Simulation summary

crystal, space group, system, functional, average DOS within approximately ±0.4 eV of the Fermi level [states/eV per atom]
Mo₃ReS₈, Pmm2, under uniaxial strain of +1% in the [010] direction, optB88-vdW, 0.241